First-principles data

rev-vdW-DF2//r²SCAN+rVV10 predicts that the reaction O-H* + MoCl5 → O-MoCl4* + HCl at a full inhibitor layer of (dimethylamino)trimethylsilane (bound by SiMe3(NMe2) + H* → SiC3H9* + C2H7N; 3.4 per nm²), less one molecule per cell, on Si(100)-(2×1), with one OH and one H on each dimer, and every OH on the same side of the row (1.18 nm² cell) (remark: not checked against measurements; its electronic state is in doubt) has an apparent barrier (transition state vs. separated reactants) of 0.37 eV and a ΔE_TS, inhibited minus uninhibited surface, each at its best site of 1.20 eV.
optB88-vdW//r²SCAN+rVV10 gives the reaction C5H14NSi* → CH2* + C4H12NSi* at a full inhibitor layer of (dimethylamino)trimethylsilane (bound by SiMe3(NMe2) → SiC5H14N* + ½ H2; 2.0 per nm²) on clean copper (100) surface (1.01 nm² surface unit cell) (remark: r2SCAN+rVV10 missed its lab check on layers' densities and losses; the products may lie far above their lowest places) a ΔE_rxn to the adsorbed products of 1.11 eV.